Calculations on Ag2MgSnTe4 (I-4) (temperature: 900, carriers: electrons, doping: 19) with AMSET, without screening, in r²SCAN with spin-orbit coupling yield an AMSET-calculated electron mobility μ_e at 900 K of 46 cm²/(V s), a thermoelectric power from AMSET for 10¹⁹ electrons/cm³ at 900 K of -338 uV/K and an AMSET power factor at 900 K and optimal electron doping of 10.1 μW/(cm K²).

With AMSET without the carriers' screening of phonons (r²SCAN's bands fitted to HSE06's, with spin-orbit coupling), we obtain for LiMoO2 (P-1) an AMSET-calculated electron mobility μ_e at 900 K of 3 cm²/(V s), an AMSET power factor at 900 K and optimal electron doping of 13.3 μW/(cm K²), a thermoelectric power from AMSET for 10¹⁹ electrons/cm³ at 900 K of -581 uV/K, a zT_max (n-type, 900 K, assumed κ_lat) of 0.88, an AMSET-calculated n-type mobility at 900 K along the axis with the second-highest mobility of 2 cm²/(V s) and an electron POP scattering rate at 900 K (undoped crystal) of 396.7 per ps.

With AMSET without the carriers' screening of phonons (r²SCAN's bands fitted to HSE06's, with spin-orbit coupling), we obtain for LaHTe (P-6m2) (temperature: 900, bands: hse06, carriers: electrons, doping: 19) an AMSET-calculated electron mobility μ_e at 900 K of 43 cm²/(V s), an AMSET-calculated n-type mobility at 900 K along the axis with the second-highest mobility of 54 cm²/(V s), a fraction of electron scattering due to polar phonons in the pure crystal at 900 K of 98 %, an electron POP scattering rate at 900 K (undoped crystal) of 129.2 per ps, an AMSET carrier mobility at an n-type doping level of 10¹⁹ cm⁻³ and T = 900 K of 37 cm²/(V s) and an electrical conductivity at an electron concentration of 10¹⁹ cm⁻³ and 900 K (AMSET) of 60 S/cm.

With AMSET without the carriers' screening of phonons (r²SCAN's bands fitted to HSE06's, with spin-orbit coupling), we obtain for Ba2HfTe4 (Pbam) (temperature: 900, bands: hse06, carriers: electrons, doping: 19) an AMSET-calculated electron mobility μ_e at 900 K of 5 cm²/(V s), an AMSET-calculated n-type mobility at 900 K along the axis with the second-highest mobility of 1 cm²/(V s), a fraction of electron scattering due to polar phonons in the pure crystal at 900 K of 97 %, an electron POP scattering rate at 900 K (undoped crystal) of 636.3 per ps, an AMSET carrier mobility at an n-type doping level of 10¹⁹ cm⁻³ and T = 900 K of 5 cm²/(V s) and an electrical conductivity at an electron concentration of 10¹⁹ cm⁻³ and 900 K (AMSET) of 8 S/cm.

Calculations on Sr3SnI2 (C2/m) (temperature: 900, bands: hse06, carriers: electrons, doping: 19) with AMSET without the carriers' screening of phonons (r²SCAN's bands fitted to HSE06's, with spin-orbit coupling) yield an AMSET-calculated electron mobility μ_e at 900 K of 15 cm²/(V s), an AMSET-calculated n-type mobility at 900 K along the axis with the second-highest mobility of 14 cm²/(V s), a fraction of electron scattering due to polar phonons in the pure crystal at 900 K of 95 %, an electron POP scattering rate at 900 K (undoped crystal) of 264.4 per ps, an AMSET carrier mobility at an n-type doping level of 10¹⁹ cm⁻³ and T = 900 K of 14 cm²/(V s) and an electrical conductivity at an electron concentration of 10¹⁹ cm⁻³ and 900 K (AMSET) of 24 S/cm.

Calculations on AgCu3O2 (Ibam) (temperature: 900, bands: hse06, carriers: electrons, doping: 19) with AMSET without the carriers' screening of phonons (r²SCAN's bands fitted to HSE06's, with spin-orbit coupling) yield an AMSET-calculated electron mobility μ_e at 900 K of 11 cm²/(V s), an AMSET-calculated n-type mobility at 900 K along the axis with the second-highest mobility of 11 cm²/(V s), a fraction of electron scattering due to polar phonons in the pure crystal at 900 K of 80 %, an electron POP scattering rate at 900 K (undoped crystal) of 146.1 per ps, an AMSET carrier mobility at an n-type doping level of 10¹⁹ cm⁻³ and T = 900 K of 10 cm²/(V s) and an electrical conductivity at an electron concentration of 10¹⁹ cm⁻³ and 900 K (AMSET) of 15 S/cm.

With AMSET without the carriers' screening of phonons (r²SCAN's bands fitted to HSE06's, with spin-orbit coupling), we obtain for GaPSe4 (P-42c) an AMSET-calculated electron mobility μ_e at 900 K of 8 cm²/(V s), an AMSET power factor at 900 K and optimal electron doping of 4.0 μW/(cm K²), a thermoelectric power from AMSET for 10¹⁹ electrons/cm³ at 900 K of -395 uV/K, a zT_max (n-type, 900 K, assumed κ_lat) of 0.31, an AMSET-calculated n-type mobility at 900 K along the axis with the second-highest mobility of 7 cm²/(V s) and an electron POP scattering rate at 900 K (undoped crystal) of 230.3 per ps.

With AMSET without the carriers' screening of phonons (r²SCAN's bands fitted to HSE06's, with spin-orbit coupling), we obtain for Ba3GaN3 (P2_1/c) (temperature: 900, bands: hse06, carriers: electrons, doping: 19) an AMSET-calculated electron mobility μ_e at 900 K of 1 cm²/(V s), an AMSET-calculated n-type mobility at 900 K along the axis with the second-highest mobility of 1 cm²/(V s), a fraction of electron scattering due to polar phonons in the pure crystal at 900 K of 95 %, an electron POP scattering rate at 900 K (undoped crystal) of 661.6 per ps, an AMSET carrier mobility at an n-type doping level of 10¹⁹ cm⁻³ and T = 900 K of 1 cm²/(V s) and an electrical conductivity at an electron concentration of 10¹⁹ cm⁻³ and 900 K (AMSET) of 2 S/cm.

With AMSET without the carriers' screening of phonons (r²SCAN's bands fitted to HSE06's, with spin-orbit coupling), we obtain for C-type Sc2O3 (temperature: 900, bands: hse06, carriers: electrons, doping: 19) an AMSET-calculated electron mobility μ_e at 900 K of 4 cm²/(V s), an AMSET-calculated n-type mobility at 900 K along the axis with the second-highest mobility of 4 cm²/(V s), a fraction of electron scattering due to polar phonons in the pure crystal at 900 K of 100 %, an electron POP scattering rate at 900 K (undoped crystal) of 322.7 per ps, an AMSET carrier mobility at an n-type doping level of 10¹⁹ cm⁻³ and T = 900 K of 4 cm²/(V s) and an electrical conductivity at an electron concentration of 10¹⁹ cm⁻³ and 900 K (AMSET) of 7 S/cm.

With AMSET without the carriers' screening of phonons (r²SCAN's bands fitted to HSE06's, with spin-orbit coupling), we obtain for NaCu3O2 (Ibam) (temperature: 900, bands: hse06, carriers: electrons, doping: 19) an AMSET-calculated electron mobility μ_e at 900 K of 4 cm²/(V s), an AMSET-calculated n-type mobility at 900 K along the axis with the second-highest mobility of 4 cm²/(V s), a fraction of electron scattering due to polar phonons in the pure crystal at 900 K of 94 %, an electron POP scattering rate at 900 K (undoped crystal) of 347.1 per ps, an AMSET carrier mobility at an n-type doping level of 10¹⁹ cm⁻³ and T = 900 K of 4 cm²/(V s) and an electrical conductivity at an electron concentration of 10¹⁹ cm⁻³ and 900 K (AMSET) of 6 S/cm.

With AMSET without the carriers' screening of phonons (r²SCAN's bands fitted to HSE06's, with spin-orbit coupling), we obtain for AgScTe2 (P3m1) (temperature: 900, bands: hse06, carriers: electrons, doping: 19) an AMSET-calculated electron mobility μ_e at 900 K of 7 cm²/(V s), an AMSET-calculated n-type mobility at 900 K along the axis with the second-highest mobility of 9 cm²/(V s), a fraction of electron scattering due to polar phonons in the pure crystal at 900 K of 92 %, an electron POP scattering rate at 900 K (undoped crystal) of 254.8 per ps, an AMSET carrier mobility at an n-type doping level of 10¹⁹ cm⁻³ and T = 900 K of 7 cm²/(V s) and an electrical conductivity at an electron concentration of 10¹⁹ cm⁻³ and 900 K (AMSET) of 11 S/cm.

Calculations on KMo2O4 (P-1) (temperature: 900, bands: hse06, carriers: electrons, doping: 19) with AMSET without the carriers' screening of phonons (r²SCAN's bands fitted to HSE06's, with spin-orbit coupling) yield an AMSET-calculated electron mobility μ_e at 900 K of 0.0 cm²/(V s), an AMSET-calculated n-type mobility at 900 K along the axis with the second-highest mobility of 0.0 cm²/(V s), a fraction of electron scattering due to polar phonons in the pure crystal at 900 K of 92 %, an electron POP scattering rate at 900 K (undoped crystal) of 788.5 per ps, an AMSET carrier mobility at an n-type doping level of 10¹⁹ cm⁻³ and T = 900 K of 0.0 cm²/(V s) and an electrical conductivity at an electron concentration of 10¹⁹ cm⁻³ and 900 K (AMSET) of 1 S/cm.

Calculations on BaCu2O4 (Cmmm) (temperature: 900, bands: hse06, carriers: electrons, doping: 19) with AMSET without the carriers' screening of phonons (r²SCAN's bands fitted to HSE06's, with spin-orbit coupling) yield an AMSET-calculated electron mobility μ_e at 900 K of 2 cm²/(V s), an AMSET-calculated n-type mobility at 900 K along the axis with the second-highest mobility of 2 cm²/(V s), a fraction of electron scattering due to polar phonons in the pure crystal at 900 K of 99 %, an electron POP scattering rate at 900 K (undoped crystal) of 753.0 per ps, an AMSET carrier mobility at an n-type doping level of 10¹⁹ cm⁻³ and T = 900 K of 2 cm²/(V s) and an electrical conductivity at an electron concentration of 10¹⁹ cm⁻³ and 900 K (AMSET) of 3 S/cm.

Calculations on KBaBiUO7 (Imma) (temperature: 900, bands: hse06, carriers: electrons, doping: 19) with AMSET without the carriers' screening of phonons (r²SCAN's bands fitted to HSE06's, without spin-orbit coupling) yield an AMSET-calculated electron mobility μ_e at 900 K of 1 cm²/(V s), an AMSET-calculated n-type mobility at 900 K along the axis with the second-highest mobility of 0.0 cm²/(V s), a fraction of electron scattering due to polar phonons in the pure crystal at 900 K of 94 %, an electron POP scattering rate at 900 K (undoped crystal) of 1082.9 per ps, an AMSET carrier mobility at an n-type doping level of 10¹⁹ cm⁻³ and T = 900 K of 1 cm²/(V s) and an electrical conductivity at an electron concentration of 10¹⁹ cm⁻³ and 900 K (AMSET) of 1 S/cm.

Calculations on Au3NbTe4 (P-43m) (temperature: 900, bands: hse06, carriers: electrons, doping: 19) with AMSET without the carriers' screening of phonons (r²SCAN's bands fitted to HSE06's, with spin-orbit coupling) yield an AMSET-calculated electron mobility μ_e at 900 K of 6 cm²/(V s), an AMSET-calculated n-type mobility at 900 K along the axis with the second-highest mobility of 6 cm²/(V s), a fraction of electron scattering due to polar phonons in the pure crystal at 900 K of 87 %, an electron POP scattering rate at 900 K (undoped crystal) of 97.8 per ps, an AMSET carrier mobility at an n-type doping level of 10¹⁹ cm⁻³ and T = 900 K of 4 cm²/(V s) and an electrical conductivity at an electron concentration of 10¹⁹ cm⁻³ and 900 K (AMSET) of 7 S/cm.

With AMSET without the carriers' screening of phonons (r²SCAN's bands fitted to HSE06's, with spin-orbit coupling), we obtain for HgS (C2/c) (temperature: 900, bands: hse06, carriers: electrons, doping: 19) an AMSET-calculated electron mobility μ_e at 900 K of 10 cm²/(V s), an AMSET-calculated n-type mobility at 900 K along the axis with the second-highest mobility of 8 cm²/(V s), a fraction of electron scattering due to polar phonons in the pure crystal at 900 K of 97 %, an electron POP scattering rate at 900 K (undoped crystal) of 375.1 per ps, an AMSET carrier mobility at an n-type doping level of 10¹⁹ cm⁻³ and T = 900 K of 9 cm²/(V s) and an electrical conductivity at an electron concentration of 10¹⁹ cm⁻³ and 900 K (AMSET) of 15 S/cm.

With AMSET without the carriers' screening of phonons (r²SCAN's bands fitted to HSE06's, with spin-orbit coupling), we obtain for TlCuO (P2_1/m) an AMSET-calculated electron mobility μ_e at 900 K of 6 cm²/(V s), an AMSET power factor at 900 K and optimal electron doping of 9.8 μW/(cm K²), a thermoelectric power from AMSET for 10¹⁹ electrons/cm³ at 900 K of -463 uV/K, a zT_max (n-type, 900 K, assumed κ_lat) of 0.61, an AMSET-calculated n-type mobility at 900 K along the axis with the second-highest mobility of 7 cm²/(V s) and an electron POP scattering rate at 900 K (undoped crystal) of 367.4 per ps.

With AMSET without the carriers' screening of phonons (r²SCAN's bands fitted to HSE06's, with spin-orbit coupling), we obtain for SnGe3Se4 (R3m) (temperature: 900, bands: hse06, carriers: electrons, doping: 19) an AMSET-calculated electron mobility μ_e at 900 K of 69 cm²/(V s), an AMSET-calculated n-type mobility at 900 K along the axis with the second-highest mobility of 63 cm²/(V s), a fraction of electron scattering due to polar phonons in the pure crystal at 900 K of 77 %, an electron POP scattering rate at 900 K (undoped crystal) of 76.7 per ps, an AMSET carrier mobility at an n-type doping level of 10¹⁹ cm⁻³ and T = 900 K of 68 cm²/(V s) and an electrical conductivity at an electron concentration of 10¹⁹ cm⁻³ and 900 K (AMSET) of 156 S/cm.

With AMSET without the carriers' screening of phonons (r²SCAN's bands fitted to HSE06's, with spin-orbit coupling), we obtain for CsBiUO6 (Imma) (temperature: 900, bands: hse06, carriers: electrons, doping: 19) an AMSET-calculated electron mobility μ_e at 900 K of 1 cm²/(V s), an AMSET-calculated n-type mobility at 900 K along the axis with the second-highest mobility of 1 cm²/(V s), a fraction of electron scattering due to polar phonons in the pure crystal at 900 K of 96 %, an electron POP scattering rate at 900 K (undoped crystal) of 1280.7 per ps, an AMSET carrier mobility at an n-type doping level of 10¹⁹ cm⁻³ and T = 900 K of 1 cm²/(V s) and an electrical conductivity at an electron concentration of 10¹⁹ cm⁻³ and 900 K (AMSET) of 1 S/cm.

With AMSET without the carriers' screening of phonons (r²SCAN's bands fitted to HSE06's, with spin-orbit coupling), we obtain for Hg3Zn4Se7 (P6_3) (temperature: 900, bands: hse06, carriers: electrons, doping: 19) an AMSET-calculated electron mobility μ_e at 900 K of 117 cm²/(V s), an AMSET-calculated n-type mobility at 900 K along the axis with the second-highest mobility of 112 cm²/(V s), a fraction of electron scattering due to polar phonons in the pure crystal at 900 K of 97 %, an electron POP scattering rate at 900 K (undoped crystal) of 122.1 per ps, an AMSET carrier mobility at an n-type doping level of 10¹⁹ cm⁻³ and T = 900 K of 97 cm²/(V s) and an electrical conductivity at an electron concentration of 10¹⁹ cm⁻³ and 900 K (AMSET) of 156 S/cm.

Calculations on Mg3BiSb5 (I212121) (temperature: 900, carriers: electrons, doping: 19) with AMSET, without screening, in r²SCAN with spin-orbit coupling yield an AMSET-calculated electron mobility μ_e at 900 K of 58 cm²/(V s), a thermoelectric power from AMSET for 10¹⁹ electrons/cm³ at 900 K of -436 uV/K and an AMSET power factor at 900 K and optimal electron doping of 44.3 μW/(cm K²).

With AMSET without the carriers' screening of phonons (r²SCAN's bands fitted to HSE06's, with spin-orbit coupling), we obtain for Mg3HgSe4 (P-43m) an AMSET-calculated electron mobility μ_e at 900 K of 36 cm²/(V s), an AMSET power factor at 900 K and optimal electron doping of 3.4 μW/(cm K²), a thermoelectric power from AMSET for 10¹⁹ electrons/cm³ at 900 K of -229 uV/K, a zT_max (n-type, 900 K, assumed κ_lat) of 0.24, an AMSET-calculated n-type mobility at 900 K along the axis with the second-highest mobility of 36 cm²/(V s) and an electron POP scattering rate at 900 K (undoped crystal) of 234.5 per ps.

With AMSET without the carriers' screening of phonons (r²SCAN's bands fitted to HSE06's, with spin-orbit coupling), we obtain for Nb2Co2InBi (I-42d) (temperature: 900, bands: hse06, carriers: electrons, doping: 19) an AMSET-calculated electron mobility μ_e at 900 K of 18 cm²/(V s), an AMSET-calculated n-type mobility at 900 K along the axis with the second-highest mobility of 18 cm²/(V s), a fraction of electron scattering due to polar phonons in the pure crystal at 900 K of 92 %, an electron POP scattering rate at 900 K (undoped crystal) of 76.0 per ps, an AMSET carrier mobility at an n-type doping level of 10¹⁹ cm⁻³ and T = 900 K of 17 cm²/(V s) and an electrical conductivity at an electron concentration of 10¹⁹ cm⁻³ and 900 K (AMSET) of 28 S/cm.

With AMSET without the carriers' screening of phonons (r²SCAN's bands fitted to HSE06's, with spin-orbit coupling), we obtain for MgHg2S3 (Imm2) an AMSET-calculated electron mobility μ_e at 900 K of 37 cm²/(V s), an AMSET power factor at 900 K and optimal electron doping of 3.2 μW/(cm K²), a thermoelectric power from AMSET for 10¹⁹ electrons/cm³ at 900 K of -222 uV/K, a zT_max (n-type, 900 K, assumed κ_lat) of 0.24, an AMSET-calculated n-type mobility at 900 K along the axis with the second-highest mobility of 36 cm²/(V s) and an electron POP scattering rate at 900 K (undoped crystal) of 231.9 per ps.

With AMSET without the carriers' screening of phonons (r²SCAN's bands fitted to HSE06's, with spin-orbit coupling), we obtain for RbBaYWO6 (F-43m) (temperature: 900, bands: hse06, carriers: electrons, doping: 19) an AMSET-calculated electron mobility μ_e at 900 K of 3 cm²/(V s), an AMSET-calculated n-type mobility at 900 K along the axis with the second-highest mobility of 3 cm²/(V s), a fraction of electron scattering due to polar phonons in the pure crystal at 900 K of 99 %, an electron POP scattering rate at 900 K (undoped crystal) of 755.3 per ps, an AMSET carrier mobility at an n-type doping level of 10¹⁹ cm⁻³ and T = 900 K of 3 cm²/(V s) and an electrical conductivity at an electron concentration of 10¹⁹ cm⁻³ and 900 K (AMSET) of 5 S/cm.

With AMSET without the carriers' screening of phonons (r²SCAN's bands fitted to HSE06's, with spin-orbit coupling), we obtain for Ag2HfO3 (R3c) (temperature: 900, bands: hse06, carriers: electrons, doping: 19) an AMSET-calculated electron mobility μ_e at 900 K of 7 cm²/(V s), an AMSET-calculated n-type mobility at 900 K along the axis with the second-highest mobility of 3 cm²/(V s), a fraction of electron scattering due to polar phonons in the pure crystal at 900 K of 90 %, an electron POP scattering rate at 900 K (undoped crystal) of 362.8 per ps, an AMSET carrier mobility at an n-type doping level of 10¹⁹ cm⁻³ and T = 900 K of 6 cm²/(V s) and an electrical conductivity at an electron concentration of 10¹⁹ cm⁻³ and 900 K (AMSET) of 10 S/cm.

Calculations on MgCd7Te16 (P-4) with AMSET without the carriers' screening of phonons (r²SCAN's bands fitted to HSE06's, with spin-orbit coupling) yield an AMSET-calculated electron mobility μ_e at 900 K of 17 cm²/(V s), an AMSET power factor at 900 K and optimal electron doping of 15.0 μW/(cm K²), a thermoelectric power from AMSET for 10¹⁹ electrons/cm³ at 900 K of -444 uV/K, a zT_max (n-type, 900 K, assumed κ_lat) of 0.84, an AMSET-calculated n-type mobility at 900 K along the axis with the second-highest mobility of 13 cm²/(V s) and an electron POP scattering rate at 900 K (undoped crystal) of 129.9 per ps.

With AMSET without the carriers' screening of phonons (r²SCAN's bands fitted to HSE06's, with spin-orbit coupling), we obtain for ZnPdO2 (P4_2/mmc) (temperature: 900, bands: hse06, carriers: electrons, doping: 19) an AMSET-calculated electron mobility μ_e at 900 K of 4 cm²/(V s), an AMSET-calculated n-type mobility at 900 K along the axis with the second-highest mobility of 4 cm²/(V s), a fraction of electron scattering due to polar phonons in the pure crystal at 900 K of 91 %, an electron POP scattering rate at 900 K (undoped crystal) of 314.5 per ps, an AMSET carrier mobility at an n-type doping level of 10¹⁹ cm⁻³ and T = 900 K of 4 cm²/(V s) and an electrical conductivity at an electron concentration of 10¹⁹ cm⁻³ and 900 K (AMSET) of 6 S/cm.

With AMSET without the carriers' screening of phonons (r²SCAN's bands fitted to HSE06's, with spin-orbit coupling), we obtain for Mg11SnAs8 (P-3m1) (temperature: 900, bands: hse06, carriers: electrons, doping: 19) an AMSET-calculated electron mobility μ_e at 900 K of 30 cm²/(V s), an AMSET-calculated n-type mobility at 900 K along the axis with the second-highest mobility of 26 cm²/(V s), a fraction of electron scattering due to polar phonons in the pure crystal at 900 K of 98 %, an electron POP scattering rate at 900 K (undoped crystal) of 186.6 per ps, an AMSET carrier mobility at an n-type doping level of 10¹⁹ cm⁻³ and T = 900 K of 29 cm²/(V s) and an electrical conductivity at an electron concentration of 10¹⁹ cm⁻³ and 900 K (AMSET) of 46 S/cm.

With AMSET without the carriers' screening of phonons (r²SCAN's bands fitted to HSE06's, with spin-orbit coupling), we obtain for Pd3TeO6 (C2/m) (temperature: 900, bands: hse06, carriers: electrons, doping: 19) an AMSET-calculated electron mobility μ_e at 900 K of 7 cm²/(V s), an AMSET-calculated n-type mobility at 900 K along the axis with the second-highest mobility of 6 cm²/(V s), a fraction of electron scattering due to polar phonons in the pure crystal at 900 K of 78 %, an electron POP scattering rate at 900 K (undoped crystal) of 178.7 per ps, an AMSET carrier mobility at an n-type doping level of 10¹⁹ cm⁻³ and T = 900 K of 7 cm²/(V s) and an electrical conductivity at an electron concentration of 10¹⁹ cm⁻³ and 900 K (AMSET) of 11 S/cm.

Calculations on Mg6As3P (P4_2/nmc) with AMSET without the carriers' screening of phonons (r²SCAN's bands fitted to HSE06's, with spin-orbit coupling) yield an AMSET-calculated electron mobility μ_e at 900 K of 24 cm²/(V s), an AMSET power factor at 900 K and optimal electron doping of 10.0 μW/(cm K²), a thermoelectric power from AMSET for 10¹⁹ electrons/cm³ at 900 K of -316 uV/K, a zT_max (n-type, 900 K, assumed κ_lat) of 0.45, an AMSET-calculated n-type mobility at 900 K along the axis with the second-highest mobility of 25 cm²/(V s) and an electron POP scattering rate at 900 K (undoped crystal) of 198.9 per ps.

With AMSET without the carriers' screening of phonons (r²SCAN's bands fitted to HSE06's, with spin-orbit coupling), we obtain for Au3InO6 (R-3m) (temperature: 900, bands: hse06, carriers: electrons, doping: 19) an AMSET-calculated electron mobility μ_e at 900 K of 3 cm²/(V s), an AMSET-calculated n-type mobility at 900 K along the axis with the second-highest mobility of 3 cm²/(V s), a fraction of electron scattering due to polar phonons in the pure crystal at 900 K of 97 %, an electron POP scattering rate at 900 K (undoped crystal) of 403.8 per ps, an AMSET carrier mobility at an n-type doping level of 10¹⁹ cm⁻³ and T = 900 K of 2 cm²/(V s) and an electrical conductivity at an electron concentration of 10¹⁹ cm⁻³ and 900 K (AMSET) of 4 S/cm.